Relaxed structures from a DFT study of N on O's site near the interface of amorphous HfO2 on amorphous InGaZn4O7

They can include metastable forms and reference structures, such as a clean host or a free molecule. Learned potentials proposed many of the starting structures, and made any amorphous part.

A periodic cell (Ga22Hf80In22NO313Zn88, charge +4, net moment 1 μB), relaxed in HSE06:
526
Lattice="11 11 0 -11 11 0 0 0 26.5684" pbc="T T T"
O -6.67 8.614 0.138
O 5.002 13.642 0.101
O 4.405 8.659 0.257
O -0.04 18.099 0.519
O 0.066 7.174 0.588
O 6.895 8.961 0.643
O 2.93 17.448 0.61
O 2.997 6.52 0.673
In 1.41 2.498 0.839
In 1.341 13.554 0.85
O -1.208 20.441 0.839
O -4.299 8.884 0.923
O -1.384 9.469 0.901
Zn 2.475 8.386 0.966
Zn -0.011 10.823 0.959
Zn -3.629 18.047 1.018
Zn -3.71 7.004 1.128
Zn 0.204 21.756 1.06
O -4.887 16.579 1.306
O 1.383 4.476 1.428
O -4.932 5.394 1.431
Zn -8.192 8.308 1.43
O 1.711 10.002 1.43
In 8.124 10.523 1.415
O 1.253 15.505 1.383
O -5.859 10.97 1.528
O 5.169 10.988 1.55
Zn 3.25 11.159 1.501
Zn -5.213 12.824 1.454
O -9.163 9.904 1.569
In -3.145 10.465 1.605
Zn 5.761 12.821 1.733
Zn 4.287 5.648 1.903
O -0.238 1.561 2.012
O -0.283 12.573 1.959
Zn 4.301 16.96 1.979
Zn -0.884 7.925 2.209
Zn 5.7 9.156 2.171
Zn -7.699 11.005 2.169
Zn -0.828 18.846 2.156
O -3.366 12.411 2.334
O 2.552 12.785 2.426
O -5.881 14.446 2.445
Zn -5.527 9.035 2.492
O -8.463 12.79 2.47
O 7.735 12.326 2.572
O -2.222 4.075 2.687
O -2.228 15.051 2.671
Zn -4.187 15.376 2.693
O -2.562 18.097 2.701
Ga -1.744 2.351 2.849
Zn -4.223 4.314 2.839
O -2.598 7.182 2.758
Ga -1.838 13.293 2.777
O -6.845 7.719 2.903
Zn 1.349 16.203 3.111
Zn 1.419 5.214 3.152
O 7.344 9.745 3.215
O 5.366 13.917 3.401
O 4.375 8.706 3.483
O 3.349 5.641 3.61
O -4.037 9.874 3.566
Zn 0.833 12.73 3.64
O 3.347 16.312 3.611
Zn 0.918 1.802 3.7
O 0.079 6.499 3.683
O 0.027 17.501 3.651
In -7.355 14.092 3.756
In 3.375 14.128 3.945
O -0.774 9.151 3.983
O -7.079 10.563 4.043
O -0.767 20.149 3.954
In -2.022 5.684 4.115
In -2.01 16.596 4.11
O 1.327 14.557 4.225
Zn 8.26 8.479 4.278
Zn 7.06 11.272 4.316
O 1.699 3.533 4.365
N 4.357 9.689 4.358
Zn -5.264 11.124 4.415
Zn -2.837 8.724 4.543
O -1.143 12.792 4.487
O -1.015 1.925 4.563
O -3.995 15.818 4.612
Ga 3.527 17.942 4.633
O 2.143 19.305 4.602
O -3.905 4.793 4.71
Ga 0.304 7.914 4.839
Zn 10.12 10.908 4.805
Ga 0.362 18.926 4.767
O 2.124 8.287 4.91
Zn -0.873 10.91 4.887
O 1.283 11.234 5.037
O -5.992 13.032 4.98
Ga 3.312 6.789 5.052
O 5.438 9.832 5.092
O -9.789 11.26 5.101
Ga -8.321 9.981 5.179
Ga 2.651 10.019 5.237
Zn 6.149 14.256 5.343
Zn -4.629 14.285 5.516
O -2.817 18.137 5.645
O -2.804 7.153 5.651
Zn 0.965 4.599 5.849
O -6.045 7.295 5.75
O 8.49 10.694 5.79
O 6.312 12.354 5.774
O 3.133 13.026 5.816
Zn 0.942 15.672 5.827
O -0.981 4.989 5.857
O -1.062 15.909 5.869
O 4.826 7.092 5.988
O -2.313 10.27 6.048
Zn -4.537 6.087 6.077
Zn -1.416 13.96 6.107
Zn -4.52 17.028 6.11
Zn -1.389 3.114 6.183
O 2.337 17.02 6.176
O 2.258 5.921 6.39
O -5.096 10.804 6.426
Ga 1.141 1.329 6.633
O -0.053 7.845 6.63
Ga 1.458 12.47 6.561
O 0.052 18.87 6.573
Zn 4.592 12.137 6.664
O -3.264 13.362 6.745
Zn 5.342 8.75 6.787
Zn -5.769 8.895 6.834
Zn -6.374 12.309 6.751
O 5.305 15.37 6.828
O -7.816 9.433 6.914
O 3.536 10.24 6.891
Ga -3.404 11.451 6.948
O 0.481 13.995 6.892
O -5.697 15.385 6.915
O 0.53 3.004 6.955
Ga 7.763 11.861 6.981
In -1.657 6.534 7.315
Zn -0.939 9.541 7.308
O -0.127 11.37 7.298
O 8.157 13.626 7.317
In -1.614 17.558 7.301
O -8.195 12.07 7.365
Zn 3.689 16.29 7.42
Zn 1.99 18.642 7.51
O -0.122 0.385 7.614
Zn 3.741 5.287 7.609
Zn -0.512 20.473 7.569
Zn 1.51 7.212 7.91
O -3.457 5.572 7.988
O -3.456 16.549 7.989
O -4.816 8.341 8.45
O 5.114 12.93 8.413
In -4.458 14.641 8.446
In 6.58 14.636 8.381
O 6.136 8.372 8.451
Ga 2.646 10.295 8.521
Ga -8.388 10.452 8.486
O 2.04 12.079 8.495
O -5.82 12.997 8.509
O 7.438 11.162 8.623
Zn 0.651 14.969 8.632
Zn 0.66 3.932 8.732
O -0.132 5.763 8.688
O -1.726 8.41 8.723
O 1.341 9.074 8.712
O -0.36 16.609 8.693
O 3.42 17.912 8.742
O -1.68 19.403 8.739
O 3.316 6.877 8.848
O -3.286 11.26 8.762
O 1.241 20.189 8.755
O 2.595 15.222 8.88
O 2.601 4.153 8.987
Ga 0.092 12.013 8.991
Zn -7.738 13.344 9.219
Zn 3.378 13.498 9.156
Ga 0.14 0.985 9.376
In -4.301 6.483 9.635
Zn -5.36 11.52 9.624
Zn 5.665 11.479 9.556
Zn -6.48 8.303 9.701
O -6.915 10.23 9.655
O -0.208 13.617 9.719
In -4.258 17.482 9.657
O -0.333 2.667 9.805
Zn 4.511 8.266 9.754
In -3.4 9.362 9.816
In 7.68 9.369 9.802
O 4.034 10.236 9.752
O -9.058 11.8 9.768
O 5.295 15.922 10.015
O -5.685 15.958 10.058
In -0.204 8.98 10.186
O -0.647 10.981 10.286
O 9.967 10.959 10.303
Ga -0.675 5.985 10.449
Zn -2.861 12.379 10.447
O 7.293 14.145 10.415
O -3.673 14.17 10.408
In 3.253 16.593 10.405
Ga -0.707 16.944 10.435
In -0.13 20.008 10.393
In 3.281 5.551 10.511
Zn 8.191 12.387 10.452
O -2.523 6.146 10.82
O 6.239 8.052 10.934
O -2.542 17.129 10.877
O 0.525 7.255 11.005
O -4.763 8.037 10.954
O 3.91 13.079 11.006
O 0.525 18.162 11.026
O -4.183 11.03 11.076
O 6.86 11.04 11.066
O -6.987 13.119 11.051
O -2.035 8.994 11.448
Zn -5.475 14.381 11.374
Zn 5.508 14.39 11.353
O -2.035 19.93 11.509
Zn -2.55 4.305 11.597
O -7.26 7.357 11.551
O 3.748 7.377 11.603
In -7.717 11.03 11.565
Zn -2.528 15.285 11.628
O -0.507 4.622 11.678
In 3.506 11.018 11.712
Zn -0.202 13.591 11.657
O -0.514 15.553 11.659
Zn -0.235 2.67 11.759
O -9.493 9.893 11.911
O 1.691 10.035 11.909
Zn 2.015 8.137 12.092
O 2.428 15.752 12.145
Zn 2.026 19.035 12.123
O 2.404 4.737 12.209
Zn -1.431 10.713 12.177
O -1.92 12.627 12.224
Zn 9.446 10.695 12.261
O 9.08 12.648 12.296
Zn -8.265 13.722 12.443
Zn 2.712 13.76 12.427
Zn -2.711 7.471 12.494
Zn -2.69 18.416 12.535
Ga -5.836 8.024 12.607
Ga 5.201 8.006 12.633
O -6.288 9.819 12.612
O 4.858 9.813 12.717
O 1.006 1.898 12.98
Zn -4.609 10.816 12.953
Zn 6.51 10.836 12.979
O 1.013 12.912 12.968
Zn 0.585 5.507 13.097
Zn 0.548 16.483 13.066
O -5.855 15.019 13.197
O 5.154 15.004 13.181
O -4.458 7.028 13.395
O 6.56 7.011 13.42
O -2.785 4.143 13.521
O -7.302 11.988 13.463
O 3.775 12.006 13.523
O -2.79 15.107 13.54
O 1.456 7.21 13.685
Zn -9.961 10.906 13.738
Zn 1.093 10.924 13.708
O 1.455 18.151 13.719
Zn 3.506 4.989 13.846
O -1.438 6.71 13.831
O -0.755 10.013 13.843
O -4.444 12.637 13.788
O 6.598 12.646 13.841
Ga -2.71 13.283 13.841
Zn 3.495 16.008 13.803
Zn -4.479 5.106 13.934
Ga 8.315 13.328 13.892
O -1.417 17.668 13.861
O -0.781 20.996 13.88
Zn -4.474 16.081 13.968
Zn -0.238 8.156 14.297
O -3.804 9.585 14.253
O 7.236 9.58 14.291
Zn -0.232 19.133 14.322
O 2.951 14.191 14.438
O 2.931 3.175 14.464
O -0.061 4.325 14.626
O -6.485 8.143 14.61
O 4.531 8.128 14.648
Zn -6.928 10.286 14.595
O -0.052 15.309 14.639
Zn 4.144 10.285 14.691
Hf -6.186 13.227 14.701
Hf 4.855 13.258 14.724
O -8.797 9.735 14.889
O 2.246 9.768 14.895
Hf 1.087 2.704 15.018
Hf 1.117 13.713 15.01
O -1.678 12.534 15.154
O 9.369 12.573 15.193
Hf -1.715 5.316 15.33
Hf 2.577 7.739 15.388
Hf -2.23 10.333 15.351
Hf 8.784 10.324 15.407
Hf -1.703 16.278 15.359
Hf 2.581 18.72 15.405
O 3.041 5.773 15.528
Hf 6.546 7.836 15.531
Hf -4.468 7.852 15.503
O 3.078 16.764 15.52
O -3.726 5.907 15.591
O -10.002 11.857 15.605
O 0.979 11.866 15.59
O -3.715 16.891 15.613
O -6.218 11.679 16.01
O 4.814 11.704 16.045
O -5.921 14.784 16.044
O 0.645 7.946 16.107
O -2.514 8.351 16.096
O 5.087 14.804 16.06
O 0.655 18.892 16.124
O -2.497 19.339 16.128
O -2.785 3.79 16.212
O -2.789 14.766 16.225
O -3.437 11.451 16.538
O -0.733 9.998 16.607
O 7.592 11.467 16.574
O -0.694 20.975 16.619
O 1.785 3.323 16.832
O 1.818 14.313 16.827
Hf -9.648 10.282 16.886
Hf 1.324 10.283 16.862
O -5.581 6.582 17.012
O 5.409 6.576 17.01
O -5.141 9.112 16.956
O 5.867 9.112 16.971
O -1.171 6.039 17.123
Hf 3.352 4.623 17.197
O -8.071 8.755 17.169
O 2.912 8.757 17.164
Hf -2.256 13.068 17.214
Hf 8.761 13.109 17.221
Hf 3.377 15.625 17.196
O -1.173 17.016 17.154
Hf -4.389 4.728 17.372
Hf -4.409 15.702 17.365
Hf -0.889 8.042 17.456
Hf -0.855 19.023 17.477
Hf -5.13 11.062 17.661
Hf 5.883 11.066 17.687
O -0.754 3.515 18.078
O -9.043 11.714 18.089
O 1.95 11.697 18.077
O -0.749 14.489 18.052
Hf -6.493 7.921 18.182
Hf 4.482 7.924 18.169
O -0.849 1.026 18.302
O -0.847 12.018 18.301
O -3.751 13.845 18.314
O 7.252 13.848 18.318
O 2.994 6.232 18.373
O 3.019 17.238 18.381
Hf 0.9 2.302 18.533
Hf 0.907 13.29 18.529
O -6.112 15.245 18.508
O 4.912 15.263 18.52
O 0.363 9.372 18.633
O 0.38 20.375 18.632
O -3.302 5.803 18.747
O -3.328 16.807 18.75
O -2.228 8.648 18.928
O -2.219 19.65 18.921
O -6.24 9.869 18.957
O 4.74 9.875 18.959
O -3.505 11.264 19.01
O 7.483 11.253 19.045
O 2.327 3.804 19.212
Hf -1.436 5.108 19.204
O -5.903 12.477 19.215
O 5.12 12.477 19.231
O 2.342 14.799 19.201
Hf -1.451 16.067 19.183
O 0.331 17.854 19.342
O 0.291 6.835 19.351
Hf -1.638 10.592 19.575
Hf 9.354 10.601 19.567
O 5.616 7.398 19.82
O -5.354 7.422 19.851
Hf 1.844 5.679 20.113
Hf -6.816 14.206 20.099
Hf 4.202 14.215 20.098
Hf 1.855 16.667 20.103
Hf -3.345 18.625 20.237
Hf -3.326 7.682 20.319
Hf -3.803 12.954 20.311
Hf 7.203 12.971 20.319
O -2.349 3.612 20.378
Hf 1.065 8.774 20.388
O -2.352 14.6 20.374
Hf 1.066 19.745 20.38
O 0.626 1.991 20.534
O 0.627 12.971 20.53
O -8.601 10.285 20.562
O 2.4 10.309 20.616
Hf -6.641 10.948 20.551
Hf 4.364 10.954 20.562
O 2.728 7.561 20.669
O -0.059 15.646 20.717
O 2.729 18.541 20.712
O -0.054 4.669 20.763
O -2.026 12.095 20.856
O 8.973 12.1 20.861
O -2.002 17.375 20.897
O -2.02 6.378 20.962
O -0.137 21.314 21.046
O -0.135 10.315 21.062
O -5.101 14.398 21.095
O 5.895 14.384 21.146
O 3.575 4.993 21.201
O -7.675 12.64 21.18
O 3.345 12.662 21.171
O 3.567 15.942 21.226
O -2.642 9.489 21.308
O 8.32 9.484 21.284
O -4.842 11.493 21.433
O 6.161 11.494 21.47
Hf -1 2.721 21.579
Hf -1 13.703 21.567
Hf 4.677 7.336 21.658
Hf -6.294 7.364 21.695
O 4.749 9.397 21.849
Hf -9.424 11.684 21.827
O -6.275 9.422 21.882
Hf 1.612 11.738 21.878
O 6.72 7.888 22.121
O -0.038 7.962 22.105
O -0.058 18.957 22.069
O -4.278 7.956 22.19
O 1.393 16.882 22.315
O 1.416 5.939 22.362
Hf -0.776 16.864 22.43
Hf -0.762 5.87 22.473
Hf 6.638 9.937 22.631
O 5.668 5.846 22.706
O -5.255 5.869 22.709
Hf -4.416 10.017 22.728
O -3.161 13.496 22.671
O 7.866 13.534 22.69
Hf -1.125 20.85 22.842
O -0.162 1.141 22.946
Hf -1.106 9.846 22.869
O 1.693 14.146 22.931
O 1.772 3.287 23.007
O -9.382 9.706 22.992
O 1.579 9.73 23.041
O -0.142 12.105 22.987
Hf -4.46 15.034 22.95
Hf 6.521 15.049 23
Hf 2.905 15.588 23.134
O -0.679 3.921 23.209
Hf 3.007 4.694 23.161
O -0.726 14.918 23.191
O 3.573 7.349 23.381
O -2.754 16.469 23.367
O 3.591 18.327 23.378
Hf 1.559 18.682 23.428
O -2.719 5.447 23.486
Hf 1.542 7.708 23.493
O -2.72 10.855 23.575
O 8.243 10.854 23.553
O -6.369 14.444 23.633
O 4.594 14.475 23.717
O -2.151 8.239 23.841
O 2.511 11.941 23.806
O -8.665 11.986 23.776
O -2.218 19.281 23.79
Hf -3.882 7.053 24.135
Hf -3.883 18.031 24.073
O -5.288 11.556 24.233
O 5.666 11.66 24.393
O -0.041 17.703 24.449
Hf 0.553 2.466 24.474
O 0.008 6.711 24.549
O -4.965 8.852 24.521
O 5.951 8.857 24.47
Hf 0.463 13.49 24.499
Hf 7.774 12.509 24.613
Hf -3.276 12.47 24.659
O -0.245 20.662 24.715
O -0.214 9.654 24.797
Hf -6.966 12.858 24.846
O 2.466 16.678 24.798
Zn -1.871 4.129 24.898
O 2.553 5.723 24.894
Zn -1.911 15.152 24.892
Hf -9.185 10.407 24.976
Hf 1.796 10.472 24.988
Hf 4.047 12.935 24.999
O 7.11 14.52 24.988
O -3.83 14.571 24.951
O -1.461 2.117 25.111
O -1.502 13.091 25.115
O -5.382 6.12 25.343
O 5.629 6.128 25.289
O 2.204 8.467 25.334
O 2.105 19.386 25.265
Hf -7.086 7.161 25.457
Hf 4.012 7.231 25.454
O 2.39 2.885 25.61
O 2.327 13.939 25.595
Hf -1.144 19.066 25.613
Hf -1.162 8.081 25.693
O -7.364 11.002 25.743
O -0.077 15.12 25.716
O -0.002 4.102 25.754
O -2.754 17.872 25.854
O -2.791 6.936 25.961
Hf 5.602 10.223 26.011
O 3.592 11.087 25.962
O 0.768 11.922 26.025
O 0.809 0.855 26.056
Hf -5.472 10.155 26.065
Zn -5.093 15.38 26.235
O -3.729 11.32 26.309
O 7.311 11.439 26.325
Zn 5.883 15.372 26.283
Hf 1.078 16.651 26.314
Hf 1.111 5.639 26.352
O -5.88 13.579 26.354
